Calculated properties

Formula & Symmetry & System & Theory & Surface energy per unit area [J/m^2] \\
\hline
(110) FeRu$_2$Si surface & Fm$\bar{3}$m & film thickness 8.3 Å & PET-OMat-S (machine-learned potential) & 2.14 \\